Simulation summary

Formula & Symmetry & Case & Theory & Remark & Result & lab value \\
\hline
SnHfGe$_{2}$O$_{8}$ & Cmmm & - & PET-MAD-S 1.6 (machine-learned potential) & - & shear modulus (Hill average) 123.2 GPa; Young's modulus (Hill average) 313.3 GPa; Poisson's ratio (Hill average) 0.271; longitudinal speed of sound in a polycrystal 7.327 km/s; transverse speed of sound in a polycrystal 4.106 km/s; elastic Debye temperature 615.5 K & - \\
GaInCuKTe$_{4}$ & I$\bar{4}$ & - & HISS+SOC & doubtful: it relaxed to a cell whose proportions differ from the given one's by over 8% & volume 34.0 Å³/atom & - \\
PdPtHf$_{4}$ & P4/mmm & - & optB88-vdW & doubtful: it includes the strain energy of another functional's geometry & formation energy -0.68 eV/atom & - \\
Rh$_{3}$Ru & I4/mmm & - & GGA-PBEsol & - & elastic Debye temperature 541.3 K & Rh0.75Ru0.25 (alloy, Fm-3m): Debye temperature = 396.9 K (calorimetric, from 1.4 to 4.2 K data, low-temperature specific heat) \\
Ti3CN2 & Cm & - & GGA-PBEsol & - & density of states within about 0.2 eV of the Fermi level 0.813 states/eV per atom; shear modulus (Hill average) 118.1 GPa; Young's modulus (Hill average) 307.4 GPa; Drude plasma energy (mean over directions) 3.147 eV; resistivity times mean free path, ρλ (mean over directions) 11.57 10⁻¹⁶ Ω m²; Poisson's ratio (Hill average) 0.301 & - \\
D0a Cu$_{3}$Ti & - & under uniaxial strain of -2% in the [010] direction & PET-OMAD-S (machine-learned potential) & - & energy relative to the unstrained cell 1.893 meV/atom; uniaxial stress, positive in tension -2.338 GPa & - \\
In$_{2}$AuAgS$_{4}$ & I$\bar{4}$ & - & PET-OMat-S (machine-learned potential) & - & volume 25.0 Å³/atom & - \\
AlGaSe$_{3}$ & Cmc2$_{1}$ & - & vdW-DF2 & - & formation energy -0.69 eV/atom & - \\
MgCN$_{2}$ & R$\bar{3}$m & +0.5% isotropic strain within the (11$\bar{2}$0) plane & r²SCAN & - & volume 10.9 Å³/atom & - \\
SnHfS$_{2}$Se$_{2}$ & Cm & - & rVV10 & - & volume 25.2 Å³/atom & - \\
Sn2GeSi9 & P3m1 & - & rev-vdW-DF2 & - & density of states within about 0.4 eV of the Fermi level 0.132 states/eV per atom & - \\
hcp Ag & - & +1% isotropic strain within the (11$\bar{2}$0) plane & HSEsol & without LO-TO splitting & highest zone-center phonon 170 cm-1 & - \\
wurtzite ZnO & P63mc & +3.6% shear strain between [1-100] and [11-20] & r²SCAN & - & energy relative to the unstrained cell 1.967 meV/atom; shear stress 1.492 GPa & - \\
ordered Sn$_{0.25}$Ge$_{0.125}$Si$_{0.625}$ & P3m1 & -0.8% isotropic strain within the (0001) plane & HISS+SOC & - & volume 23.2 Å³/atom & - \\
SbSeCl & C2/m & +2% biaxial strain in the (100) plane & HISS+SOC & - & computed band gap 1.59 eV & - \\
Sr$_{2}$Ge & Fm$\bar{3}$m & - & WC & - & formation energy -0.53 eV/atom & - \\